Relaxed structures from a DFT study of Fe on Si's site at the C core of the basal 90° Shockley partial in SiC (P63mc)

They can include metastable forms and reference structures, such as a clean host or a free molecule. Learned potentials proposed many of the starting structures, and made any amorphous part.

The defect in the dipole's cell (C448FeSi447, charge -2, net moment 4 μB), relaxed in r2SCAN:
896
Lattice="19.5527 -20.1928 -1.5565 17.7566 20.1928 1.5522 0 0 12.3107" pbc="T T T"
C 8.89 -5.507 -0.067
C 17.572 -17.966 -0.014
Si 19.368 -17.345 -0.009
C 19.453 -15.45 -0.009
Si 15.94 -14.797 -0.01
Si 21.249 -14.829 -0.008
C 15.97 -12.906 -0.01
C 21.283 -12.922 -0.01
Si 14.207 -12.276 -0.011
Si 19.516 -12.291 -0.01
Si 24.858 -12.312 -0.017
C 14.205 -10.403 -0.013
C 19.521 -10.397 -0.01
C 24.863 -10.393 -0.011
Si 12.429 -9.791 -0.015
Si 17.744 -9.767 -0.011
Si 23.086 -9.757 -0.009
Si 28.433 -9.764 -0.011
C 12.412 -7.919 -0.021
C 17.721 -7.874 -0.011
C 23.075 -7.843 -0.008
C 28.443 -7.828 -0.006
Si 8.883 -7.352 -0.037
Si 14.171 -7.283 -0.014
Si 19.49 -7.243 -0.009
Si 24.859 -7.2 -0.006
Si 30.235 -7.207 -0.015
C 14.131 -5.409 -0.011
C 19.437 -5.352 -0.008
C 24.829 -5.285 -0.002
C 30.261 -5.287 -0.019
Si 10.645 -4.888 -0.023
Si 5.41 -4.809 -0.023
Si 15.874 -4.749 -0.008
Si 21.202 -4.707 -0.009
Si 32.081 -4.69 -0.01
Si 26.619 -4.619 0.033
C 10.659 -3.063 -0.015
C 5.49 -2.928 -0.021
C 15.778 -2.86 -0.002
C 21.087 -2.812 -0.011
C 32.162 -2.784 -0.016
Si 13.99 -2.254 0
Si 3.792 -2.235 0.011
Si 19.266 -2.199 -0.006
Si 24.642 -2.117 0.013
Si 30.375 -2.109 -0.028
C 13.796 -0.371 0.022
C 19.06 -0.314 -0.003
C 36.005 -0.305 -0.007
C 26.564 -2.683 0.092
C 4.051 -0.348 0.071
Si 12 0.232 0.062
Si 5.939 0.251 0.13
Si 27.169 0.536 0.372
Si 9.422 0.199 1.164
C 9.073 2.021 1.279
C 8.074 -3.028 1.354
Si 25.079 0.534 1.404
C 20.219 -17.983 1.533
C 22.118 -15.468 1.532
C 16.805 -15.433 1.528
Si 23.931 -14.86 1.528
Si 18.587 -14.811 1.528
C 13.326 -12.884 1.528
C 18.623 -12.913 1.528
C 23.955 -12.936 1.527
Si 16.859 -12.283 1.527
Si 22.185 -12.3 1.529
C 11.549 -10.412 1.525
C 16.86 -10.399 1.527
C 22.19 -10.394 1.529
C 27.541 -10.406 1.527
Si 9.773 -9.807 1.523
Si 15.085 -9.777 1.526
Si 20.411 -9.764 1.529
Si 25.763 -9.757 1.528
C 9.765 -7.945 1.509
C 15.063 -7.895 1.525
C 20.391 -7.862 1.53
C 25.762 -7.829 1.532
Si 11.529 -7.324 1.524
Si 16.824 -7.257 1.528
Si 22.168 -7.227 1.531
Si 27.55 -7.189 1.537
C 6.257 -5.458 1.514
C 11.51 -5.467 1.527
C 16.773 -5.373 1.531
C 22.119 -5.33 1.532
C 27.557 -5.266 1.548
Si 8.03 -4.871 1.453
Si 13.242 -4.787 1.527
Si 18.527 -4.727 1.531
Si 23.892 -4.677 1.535
Si 29.385 -4.656 1.534
C 2.884 -2.878 1.538
C 13.173 -2.902 1.538
C 18.415 -2.834 1.533
C 23.776 -2.781 1.536
C 29.454 -2.758 1.534
Si 6.375 -2.347 1.524
Si 11.399 -2.309 1.52
Si 16.61 -2.217 1.54
Si 21.939 -2.176 1.533
Si 33.117 -2.174 1.527
C 1.335 -0.321 1.549
C 21.695 -0.293 1.531
C 33.357 -0.282 1.501
Si 19.894 0.327 1.54
Si 35.16 0.335 1.524
Si 29.925 0.394 1.525
C 3.32 2.193 1.537
C 19.729 2.219 1.542
Si 10.75 2.734 1.501
Si 16.155 2.82 1.546
Si 21.47 2.864 1.54
Si 31.857 2.893 1.544
C 5.248 4.695 1.543
C 10.689 4.654 1.538
C 16.072 4.712 1.544
C 21.399 4.748 1.545
C 31.92 4.779 1.543
Si 7.071 5.295 1.544
Si 12.46 5.306 1.543
Si 17.838 5.354 1.543
Si 28.426 5.457 1.548
C 7.071 7.245 1.522
C 12.448 7.225 1.542
C 17.801 7.25 1.544
C 23.12 7.281 1.547
C 28.426 7.321 1.542
Si 10.655 7.854 1.545
Si 16.013 7.868 1.544
Si 21.342 7.887 1.544
Si 26.651 7.915 1.548
C 10.661 9.779 1.542
C 16.008 9.764 1.545
C 21.33 9.763 1.542
C 26.644 9.774 1.537
Si 14.228 10.4 1.546
Si 19.558 10.396 1.544
Si 24.868 10.383 1.539
C 24.866 12.248 1.533
C 14.252 12.309 1.548
C 19.573 12.285 1.544
Si 16.04 12.928 1.547
Si 21.348 12.899 1.541
C 16.096 14.823 1.549
C 21.39 14.777 1.541
Si 17.893 15.449 1.549
Si 27.661 -2.094 1.608
C 11.169 -0.435 1.578
C 16.398 -0.333 1.557
Si 3.148 0.305 1.569
Si 14.571 0.285 1.581
C 14.392 2.177 1.55
C 30.081 2.288 1.559
C 24.911 2.385 1.552
Si 5.182 2.78 1.572
Si 26.662 2.99 1.603
C 26.665 4.845 1.574
Si 23.148 5.403 1.551
C 18.002 17.344 1.554
Si 16.256 17.994 1.552
C 28.155 -0.239 1.738
C 6.74 -0.519 1.759
C 8.282 -0.52 2.453
Si 8.807 -2.337 2.897
Fe 7.94 2.719 2.884
Si 8.883 -7.337 3.043
C 8.879 -5.482 3.016
Si 10.616 -4.826 3.046
Si 24.683 -2.121 3.045
C 24.411 -0.238 3.001
C 30.818 -0.249 3.015
Si 22.554 0.359 3.049
C 17.568 -17.966 3.067
Si 19.364 -17.344 3.071
C 19.45 -15.449 3.069
Si 15.951 -14.783 3.068
Si 21.246 -14.828 3.068
C 15.976 -12.898 3.068
C 21.282 -12.921 3.067
Si 14.21 -12.278 3.068
Si 19.515 -12.291 3.068
Si 24.858 -12.309 3.066
C 14.207 -10.406 3.066
C 19.52 -10.397 3.068
C 24.863 -10.391 3.068
Si 12.432 -9.795 3.063
Si 17.743 -9.768 3.067
Si 23.086 -9.756 3.068
Si 28.433 -9.762 3.067
C 12.419 -7.929 3.058
C 17.72 -7.875 3.067
C 23.075 -7.842 3.069
C 28.443 -7.827 3.077
Si 14.173 -7.283 3.062
Si 19.489 -7.243 3.069
Si 24.859 -7.201 3.07
Si 30.235 -7.207 3.078
C 14.134 -5.409 3.062
C 19.435 -5.353 3.071
C 24.832 -5.288 3.071
C 30.263 -5.287 3.086
Si 5.411 -4.812 3.063
Si 15.873 -4.746 3.069
Si 21.199 -4.709 3.071
Si 32.088 -4.698 3.075
Si 26.622 -4.622 3.077
C 5.493 -2.941 3.07
C 10.576 -2.937 3.05
C 15.773 -2.855 3.076
C 21.081 -2.816 3.071
C 32.181 -2.802 3.079
C 26.572 -2.688 3.08
Si 3.779 -2.25 3.079
Si 13.978 -2.246 3.082
Si 19.263 -2.2 3.074
Si 30.413 -2.113 3.071
C 3.948 -0.374 3.11
C 13.704 -0.369 3.136
C 19.049 -0.316 3.072
C 35.994 -0.304 3.075
Si 0.501 0.32 3.093
Si 5.738 0.257 3.15
Si 17.247 0.31 3.085
Si 32.562 0.36 3.053
C 5.916 2.079 3.082
C 11.669 2.118 3.086
C 17.076 2.203 3.082
C 22.356 2.246 3.081
C 32.707 2.254 3.077
C 27.526 2.376 3.149
Si 2.485 2.824 3.093
Si 13.445 2.778 3.09
Si 18.826 2.842 3.079
Si 24.071 2.928 3.101
Si 34.484 2.869 3.077
Si 29.276 2.998 3.093
C 13.381 4.68 3.083
C 18.744 4.729 3.081
C 7.962 4.783 3.062
C 24.032 4.8 3.101
C 29.3 4.85 3.083
Si 9.742 5.28 3.077
Si 15.153 5.331 3.083
Si 20.501 5.373 3.083
Si 25.783 5.444 3.107
Si 31.071 5.435 3.082
C 9.777 7.23 3.08
C 15.126 7.238 3.083
C 20.465 7.261 3.083
C 25.771 7.309 3.091
Si 7.979 7.847 3.076
Si 13.332 7.856 3.084
Si 18.683 7.877 3.082
Si 23.994 7.903 3.086
Si 29.311 7.918 3.082
C 13.334 9.768 3.085
C 18.673 9.764 3.082
C 23.984 9.768 3.079
Si 11.552 10.418 3.084
Si 16.898 10.398 3.084
Si 22.212 10.391 3.081
C 11.57 12.346 3.087
C 16.919 12.296 3.085
C 22.218 12.268 3.079
Si 13.366 12.95 3.086
Si 18.7 12.917 3.084
Si 23.991 12.871 3.072
C 18.753 14.805 3.086
C 13.412 14.852 3.086
Si 20.539 15.427 3.082
Si 15.222 15.466 3.088
C 15.326 17.364 3.088
Si 18.911 17.979 3.094
Si 11.812 0.225 3.179
Si 27.876 0.563 3.444
Si 8.339 0.294 4.27
C 8.058 -3.008 4.486
Si 29.969 0.539 4.473
C 20.214 -17.979 4.614
Si 22.026 -17.362 4.614
C 22.115 -15.464 4.609
C 16.802 -15.435 4.607
Si 23.926 -14.857 4.595
Si 18.585 -14.812 4.608
C 13.322 -12.891 4.607
C 18.622 -12.914 4.607
C 23.951 -12.937 4.603
Si 16.858 -12.283 4.607
Si 22.181 -12.299 4.606
C 11.55 -10.412 4.602
C 16.859 -10.399 4.607
C 22.19 -10.394 4.607
C 27.541 -10.4 4.607
Si 9.773 -9.808 4.597
Si 15.085 -9.775 4.605
Si 20.411 -9.763 4.607
Si 25.762 -9.755 4.606
C 9.766 -7.947 4.582
C 15.062 -7.892 4.603
C 20.393 -7.86 4.607
C 25.761 -7.827 4.61
Si 11.528 -7.321 4.587
Si 16.824 -7.257 4.606
Si 22.171 -7.224 4.608
Si 27.545 -7.18 4.616
C 6.258 -5.464 4.594
C 11.507 -5.46 4.578
C 16.772 -5.372 4.608
C 22.126 -5.325 4.609
C 27.534 -5.242 4.627
Si 8.021 -4.861 4.55
Si 13.246 -4.796 4.601
Si 18.526 -4.727 4.61
Si 23.904 -4.67 4.608
Si 29.339 -4.606 4.611
C 2.886 -2.873 4.622
C 13.182 -2.919 4.61
C 18.413 -2.835 4.612
C 23.81 -2.766 4.6
C 29.336 -2.63 4.606
Si 11.412 -2.357 4.622
Si 6.383 -2.28 4.601
Si 16.61 -2.216 4.615
Si 21.95 -2.174 4.603
Si 33.128 -2.175 4.61
C 1.348 -0.321 4.643
C 16.409 -0.332 4.622
C 21.695 -0.294 4.58
C 33.357 -0.283 4.608
Si 14.593 0.288 4.637
Si 19.893 0.327 4.601
Si 35.158 0.336 4.618
Si 25.119 0.386 4.6
C 8.865 2.076 4.582
C 14.405 2.18 4.623
C 19.724 2.219 4.617
C 24.959 2.284 4.633
C 30.139 2.39 4.622
Si 10.657 2.677 4.603
Si 5.191 2.763 4.612
Si 16.161 2.823 4.621
Si 21.463 2.864 4.617
Si 31.89 2.935 4.618
C 10.665 4.628 4.617
C 5.255 4.687 4.622
C 16.076 4.714 4.621
C 21.396 4.75 4.621
C 26.663 4.832 4.649
C 31.94 4.808 4.619
Si 7.075 5.304 4.587
Si 12.445 5.292 4.619
Si 17.84 5.355 4.621
Si 23.141 5.416 4.627
Si 28.426 5.447 4.631
C 7.072 7.249 4.627
C 12.442 7.219 4.622
C 17.802 7.251 4.621
C 23.116 7.289 4.624
C 28.426 7.314 4.623
Si 10.655 7.857 4.616
Si 16.014 7.868 4.621
Si 21.34 7.89 4.622
Si 26.652 7.914 4.626
C 10.661 9.781 4.625
C 16.009 9.765 4.622
C 21.328 9.766 4.62
C 26.644 9.772 4.615
Si 14.229 10.402 4.623
Si 19.557 10.396 4.621
Si 24.869 10.385 4.616
C 14.252 12.312 4.625
C 19.572 12.285 4.622
C 24.868 12.253 4.61
Si 16.04 12.929 4.624
Si 21.347 12.899 4.619
C 16.095 14.824 4.626
C 21.388 14.777 4.62
Si 17.892 15.45 4.626
C 18.001 17.346 4.632
Si 16.253 17.994 4.63
Si 27.38 -2.065 4.675
C 6.599 -0.397 4.68
Si 3.174 0.3 4.664
C 3.331 2.188 4.65
Si 26.669 2.972 4.676
C 11.024 -0.534 4.83
C 26.894 -0.233 4.799
C 9.473 -0.555 5.494
Si 8.972 -2.375 5.957
C 17.57 -17.965 6.144
Si 19.365 -17.343 6.15
C 19.451 -15.449 6.148
Si 15.939 -14.796 6.145
Si 21.246 -14.826 6.147
C 15.969 -12.906 6.145
C 21.282 -12.921 6.146
Si 14.207 -12.276 6.144
Si 19.514 -12.29 6.146
Si 24.855 -12.315 6.14
C 14.204 -10.403 6.142
C 19.52 -10.396 6.145
C 24.866 -10.397 6.145
Si 12.429 -9.79 6.14
Si 17.744 -9.767 6.145
Si 23.086 -9.759 6.145
Si 28.434 -9.761 6.144
C 12.412 -7.918 6.134
C 17.721 -7.874 6.145
C 23.076 -7.844 6.147
Si 8.883 -7.351 6.117
Si 14.17 -7.282 6.142
Si 19.49 -7.242 6.146
Si 24.859 -7.2 6.149
Si 30.235 -7.206 6.141
C 8.889 -5.506 6.088
C 14.13 -5.407 6.144
C 19.437 -5.352 6.147
C 30.261 -5.287 6.137
Si 10.643 -4.884 6.132
Si 5.411 -4.807 6.13
Si 15.873 -4.748 6.147
Si 21.202 -4.707 6.147
Si 32.081 -4.69 6.145
C 10.652 -3.057 6.141
C 5.491 -2.925 6.13
C 21.087 -2.811 6.144
C 32.162 -2.783 6.14
Si 19.266 -2.198 6.149
Si 30.375 -2.108 6.128
C 24.234 -0.262 6.104
C 30.639 -0.216 6.08
Si 22.49 0.35 6.129
Si 32.495 0.37 6.125
C 11.711 2.126 6.15
Si 7.976 2.717 6.067
C 7.96 4.654 6.137
Si 9.758 5.279 6.144
C 28.444 -7.827 6.15
C 24.829 -5.285 6.154
Si 26.619 -4.619 6.188
C 15.775 -2.858 6.154
C 26.564 -2.683 6.248
Si 13.986 -2.251 6.155
Si 3.792 -2.234 6.162
Si 24.642 -2.117 6.168
C 13.787 -0.367 6.18
C 4.05 -0.347 6.224
C 19.059 -0.314 6.152
C 36.005 -0.305 6.152
Si 11.986 0.238 6.22
Si 0.496 0.323 6.169
Si 17.242 0.311 6.164
C 6.097 2.142 6.181
C 17.074 2.203 6.162
C 22.348 2.245 6.152
C 32.694 2.256 6.156
C 27.514 2.353 6.227
Si 13.467 2.793 6.157
Si 18.826 2.84 6.159
Si 24.066 2.933 6.155
Si 29.267 2.946 6.176
Si 34.479 2.866 6.159
C 13.389 4.69 6.159
C 18.744 4.728 6.16
C 24.029 4.802 6.159
C 29.293 4.819 6.169
Si 15.159 5.336 6.158
Si 20.501 5.372 6.161
Si 25.783 5.442 6.181
Si 31.064 5.424 6.16
C 9.76 7.218 6.156
C 15.128 7.24 6.16
C 20.465 7.261 6.161
C 25.77 7.308 6.167
Si 7.975 7.867 6.153
Si 13.334 7.856 6.158
Si 18.683 7.877 6.161
Si 23.994 7.903 6.163
Si 29.311 7.919 6.159
C 13.336 9.766 6.161
C 18.673 9.764 6.161
C 23.984 9.768 6.156
Si 11.555 10.414 6.163
Si 16.898 10.398 6.161
Si 22.212 10.39 6.158
C 11.576 12.335 6.166
C 16.919 12.296 6.163
C 22.218 12.268 6.157
Si 13.369 12.947 6.166
Si 18.7 12.918 6.162
Si 23.992 12.868 6.151
C 13.418 14.848 6.169
C 18.752 14.806 6.164
Si 20.54 15.43 6.163
Si 15.225 15.465 6.167
C 15.333 17.363 6.17
Si 18.913 17.98 6.175
Si 5.939 0.253 6.264
Si 27.169 0.536 6.527
Si 9.399 0.214 7.341
C 8.072 -3.03 7.51
Si 8.03 -4.873 7.607
Si 25.079 0.534 7.56
C 8.971 2.102 7.583
C 20.225 -17.98 7.689
C 22.118 -15.466 7.687
C 16.803 -15.433 7.683
Si 23.927 -14.857 7.682
Si 18.585 -14.809 7.684
C 13.326 -12.884 7.683
C 18.621 -12.912 7.684
C 23.953 -12.94 7.682
Si 16.858 -12.282 7.683
Si 22.182 -12.3 7.684
C 11.549 -10.412 7.681
C 16.859 -10.399 7.682
C 22.191 -10.395 7.685
C 27.542 -10.407 7.683
Si 9.773 -9.807 7.678
Si 15.085 -9.777 7.682
Si 20.411 -9.764 7.685
Si 25.763 -9.758 7.684
C 9.765 -7.945 7.664
C 15.063 -7.895 7.679
C 20.392 -7.863 7.685
C 25.763 -7.831 7.687
Si 11.529 -7.324 7.679
Si 16.824 -7.257 7.683
Si 22.169 -7.228 7.686
Si 27.55 -7.189 7.693
C 6.257 -5.458 7.668
C 11.509 -5.466 7.681
C 16.773 -5.372 7.685
C 22.119 -5.331 7.687
C 27.557 -5.266 7.704
Si 13.24 -4.785 7.682
Si 18.527 -4.727 7.686
Si 23.892 -4.677 7.69
Si 29.384 -4.656 7.69
C 2.888 -2.872 7.695
C 13.167 -2.897 7.693
C 18.414 -2.834 7.688
C 23.776 -2.782 7.692
C 29.453 -2.758 7.69
Si 6.374 -2.353 7.675
Si 11.392 -2.305 7.675
Si 16.61 -2.216 7.694
Si 21.939 -2.176 7.688
Si 33.117 -2.174 7.683
C 11.155 -0.422 7.741
C 1.342 -0.318 7.707
C 16.397 -0.332 7.711
C 21.695 -0.293 7.686
C 33.356 -0.281 7.657
Si 3.156 0.305 7.721
Si 14.571 0.286 7.734
Si 19.895 0.327 7.695
Si 35.16 0.336 7.681
Si 29.925 0.394 7.68
C 3.348 2.194 7.708
C 14.395 2.178 7.707
C 19.73 2.22 7.696
C 30.08 2.288 7.714
C 24.911 2.385 7.707
Si 5.189 2.793 7.694
Si 10.754 2.753 7.67
Si 16.157 2.82 7.702
Si 21.471 2.864 7.695
Si 31.856 2.893 7.699
C 5.249 4.698 7.696
C 10.692 4.661 7.691
C 16.073 4.712 7.699
C 21.399 4.749 7.7
C 26.665 4.845 7.729
C 31.919 4.779 7.699
Si 7.064 5.303 7.667
Si 12.468 5.311 7.696
Si 17.839 5.354 7.699
Si 23.148 5.403 7.706
Si 28.426 5.457 7.703
C 7.078 7.233 7.691
C 12.446 7.227 7.699
C 17.801 7.25 7.699
C 23.12 7.281 7.702
C 28.426 7.321 7.698
Si 10.652 7.85 7.695
Si 16.013 7.868 7.7
Si 21.343 7.887 7.7
Si 26.651 7.915 7.703
C 10.66 9.775 7.701
C 16.009 9.764 7.701
C 21.33 9.764 7.697
C 26.644 9.774 7.692
Si 14.229 10.4 7.701
Si 19.559 10.396 7.699
Si 24.868 10.384 7.694
C 24.866 12.249 7.689
C 14.253 12.309 7.704
C 19.573 12.285 7.7
Si 16.041 12.929 7.703
Si 21.349 12.9 7.697
C 16.096 14.823 7.705
C 21.39 14.778 7.697
Si 17.893 15.45 7.705
C 18.002 17.344 7.711
Si 16.256 17.994 7.708
Si 27.661 -2.094 7.764
Si 26.662 2.99 7.758
C 6.742 -0.523 7.909
C 28.154 -0.239 7.894
C 8.277 -0.529 8.618
Si 8.806 -2.353 9.054
Si 7.95 2.714 9.123
C 17.566 -17.965 9.22
Si 19.361 -17.342 9.223
C 19.449 -15.448 9.223
Si 15.95 -14.783 9.223
Si 21.245 -14.826 9.225
C 15.976 -12.898 9.223
C 21.28 -12.921 9.222
Si 14.209 -12.278 9.224
Si 19.513 -12.29 9.223
Si 24.858 -12.32 9.22
C 14.207 -10.406 9.221
C 19.52 -10.396 9.223
C 24.868 -10.4 9.223
Si 12.432 -9.795 9.218
Si 17.743 -9.768 9.222
Si 23.087 -9.76 9.224
Si 28.434 -9.762 9.224
C 12.419 -7.929 9.212
C 17.72 -7.875 9.222
C 23.077 -7.845 9.225
C 28.443 -7.828 9.231
Si 8.883 -7.339 9.198
Si 14.173 -7.284 9.216
Si 19.49 -7.243 9.224
Si 24.86 -7.202 9.226
Si 30.235 -7.207 9.233
C 8.879 -5.484 9.17
C 14.134 -5.409 9.216
C 19.435 -5.353 9.226
C 24.832 -5.289 9.226
C 30.262 -5.287 9.241
Si 5.411 -4.815 9.218
Si 10.617 -4.829 9.201
Si 15.874 -4.746 9.224
Si 21.2 -4.709 9.226
Si 32.088 -4.698 9.231
Si 26.622 -4.622 9.233
C 5.496 -2.942 9.225
C 10.575 -2.94 9.206
C 15.773 -2.855 9.231
C 21.081 -2.817 9.226
C 32.181 -2.802 9.235
C 26.571 -2.688 9.235
Si 3.788 -2.244 9.234
Si 13.979 -2.246 9.237
Si 19.264 -2.2 9.228
Si 24.683 -2.121 9.2
Si 30.412 -2.112 9.226
C 19.051 -0.316 9.227
C 35.997 -0.303 9.231
C 24.411 -0.238 9.157
C 30.817 -0.249 9.171
Si 0.505 0.321 9.249
Si 17.25 0.311 9.239
Si 22.555 0.359 9.204
Si 32.561 0.36 9.208
C 6.066 2.131 9.223
C 11.671 2.118 9.243
C 17.082 2.204 9.236
C 22.357 2.246 9.237
C 32.704 2.255 9.232
Si 2.49 2.828 9.249
Si 13.456 2.778 9.245
Si 18.829 2.843 9.234
Si 34.48 2.87 9.232
Si 29.276 2.998 9.249
C 7.955 4.642 9.19
C 13.382 4.68 9.238
C 18.746 4.73 9.236
C 29.299 4.85 9.238
Si 9.759 5.27 9.226
Si 15.157 5.332 9.239
Si 20.502 5.373 9.238
Si 31.07 5.435 9.237
C 9.76 7.207 9.235
C 15.125 7.238 9.239
C 20.466 7.261 9.238
C 25.771 7.309 9.246
Si 7.978 7.856 9.232
Si 13.331 7.856 9.24
Si 18.684 7.877 9.238
Si 23.995 7.903 9.241
Si 29.311 7.918 9.237
C 13.334 9.767 9.241
C 18.674 9.764 9.238
C 23.984 9.768 9.234
Si 11.553 10.416 9.24
Si 16.899 10.398 9.239
Si 22.212 10.391 9.236
C 11.57 12.345 9.243
C 16.92 12.297 9.241
C 22.218 12.268 9.235
Si 13.367 12.95 9.241
Si 18.701 12.918 9.239
Si 23.991 12.871 9.227
C 18.754 14.806 9.242
C 13.412 14.851 9.242
Si 20.541 15.429 9.238
Si 15.222 15.466 9.243
C 15.326 17.365 9.245
Si 18.913 17.98 9.249
C 3.972 -0.35 9.265
C 13.706 -0.368 9.291
Si 5.772 0.243 9.301
Si 11.82 0.22 9.335
C 27.525 2.376 9.304
Si 24.071 2.929 9.257
C 24.032 4.8 9.256
Si 25.783 5.444 9.262
Si 27.875 0.563 9.6
Si 8.347 0.216 10.441
C 8.055 -3.017 10.642
Si 29.968 0.539 10.628
C 8.793 2.076 10.643
C 9.766 -7.948 10.737
Si 11.528 -7.322 10.742
C 6.256 -5.467 10.75
C 11.509 -5.462 10.733
Si 8.02 -4.869 10.706
C 21.696 -0.294 10.735
C 20.214 -17.979 10.757
Si 22.028 -17.363 10.765
C 22.116 -15.465 10.76
C 16.802 -15.435 10.762
Si 23.928 -14.859 10.765
Si 18.586 -14.812 10.764
C 13.322 -12.891 10.762
C 18.622 -12.914 10.763
C 23.952 -12.939 10.756
Si 16.859 -12.283 10.763
Si 22.182 -12.301 10.761
C 11.55 -10.412 10.758
C 16.86 -10.399 10.762
C 22.191 -10.395 10.762
C 27.541 -10.405 10.757
Si 9.773 -9.808 10.753
Si 15.085 -9.775 10.76
Si 20.412 -9.764 10.762
Si 25.763 -9.757 10.763
C 15.062 -7.893 10.758
C 20.393 -7.861 10.763
C 25.761 -7.828 10.765
Si 16.824 -7.257 10.761
Si 22.171 -7.225 10.764
Si 27.545 -7.181 10.771
C 16.773 -5.373 10.763
C 22.126 -5.325 10.764
C 27.534 -5.242 10.782
Si 13.248 -4.799 10.756
Si 18.526 -4.727 10.764
Si 23.904 -4.67 10.763
Si 29.339 -4.606 10.766
C 2.89 -2.867 10.775
C 13.187 -2.923 10.764
C 18.414 -2.835 10.767
C 23.81 -2.766 10.755
C 29.336 -2.63 10.762
Si 11.418 -2.365 10.775
Si 6.379 -2.295 10.762
Si 16.612 -2.217 10.77
Si 21.95 -2.174 10.758
Si 33.128 -2.175 10.765
Si 27.38 -2.065 10.83
C 6.597 -0.405 10.844
C 1.356 -0.318 10.796
C 16.413 -0.333 10.776
C 33.357 -0.283 10.762
Si 3.183 0.3 10.824
Si 14.6 0.287 10.792
Si 19.893 0.327 10.756
Si 35.157 0.337 10.772
Si 25.119 0.386 10.756
C 3.362 2.188 10.79
C 14.418 2.179 10.772
C 19.725 2.219 10.772
C 24.958 2.284 10.788
C 30.138 2.39 10.777
Si 10.683 2.672 10.763
Si 5.209 2.776 10.794
Si 16.169 2.823 10.773
Si 21.464 2.864 10.773
Si 31.889 2.936 10.774
Si 26.668 2.972 10.831
C 10.658 4.615 10.772
C 5.257 4.685 10.777
C 16.078 4.714 10.776
C 21.396 4.75 10.777
C 26.663 4.832 10.805
C 31.939 4.808 10.775
Si 7.072 5.281 10.761
Si 12.45 5.288 10.776
Si 17.842 5.356 10.776
Si 23.141 5.416 10.783
Si 28.426 5.447 10.787
C 7.082 7.22 10.766
C 12.438 7.214 10.776
C 17.803 7.251 10.776
C 23.116 7.289 10.779
C 28.426 7.314 10.778
Si 10.65 7.848 10.777
Si 16.014 7.868 10.777
Si 21.34 7.89 10.777
Si 26.652 7.914 10.781
C 10.66 9.774 10.777
C 16.009 9.765 10.777
C 21.328 9.765 10.775
C 26.644 9.772 10.77
Si 14.23 10.402 10.778
Si 19.557 10.396 10.777
Si 24.869 10.385 10.771
C 14.252 12.311 10.78
C 19.572 12.285 10.778
C 24.867 12.252 10.765
Si 16.041 12.93 10.779
Si 21.347 12.899 10.775
C 16.096 14.824 10.781
C 21.389 14.777 10.775
Si 17.893 15.451 10.781
C 18.002 17.348 10.787
Si 16.254 17.995 10.785
C 11.04 -0.542 10.978
C 26.893 -0.233 10.955
C 9.495 -0.584 11.635
Si 8.978 -2.389 12.11
C 30.639 -0.216 12.235
C 24.234 -0.262 12.26
Si 0.497 0.323 12.322
Si 17.243 0.31 12.32
Si 22.49 0.349 12.285
Si 32.495 0.37 12.28
C 6.095 2.137 12.343
C 11.735 2.119 12.284
C 17.075 2.203 12.318
C 22.348 2.245 12.308
C 32.694 2.256 12.311
Si 7.976 2.7 12.273
Si 13.48 2.792 12.302
Si 18.827 2.84 12.314
Si 24.066 2.933 12.31
Si 29.267 2.946 12.332
Si 34.479 2.866 12.313
C 7.963 4.638 12.296
C 13.39 4.688 12.313
C 18.745 4.728 12.315
C 24.029 4.802 12.315
C 29.293 4.819 12.324
Si 9.757 5.269 12.315
Si 15.16 5.337 12.313
Si 20.502 5.372 12.316
Si 25.783 5.442 12.336
Si 31.064 5.424 12.316
C 9.76 7.211 12.314
C 15.128 7.24 12.314
C 20.466 7.261 12.316
C 25.77 7.308 12.322
Si 7.976 7.859 12.31
Si 13.333 7.854 12.315
Si 18.684 7.877 12.316
Si 23.994 7.903 12.318
Si 29.311 7.919 12.315
C 13.336 9.765 12.315
C 18.674 9.764 12.316
C 23.984 9.768 12.312
Si 11.555 10.413 12.316
Si 16.898 10.398 12.317
Si 22.211 10.39 12.313
C 11.576 12.334 12.319
C 16.919 12.297 12.318
C 22.217 12.267 12.312
Si 13.369 12.947 12.321
Si 18.701 12.919 12.317
Si 23.991 12.866 12.306
C 13.418 14.848 12.324
C 18.754 14.807 12.319
Si 20.541 15.432 12.317
Si 15.225 15.465 12.322
C 15.333 17.363 12.324
Si 18.915 17.981 12.33
C 27.514 2.353 12.383
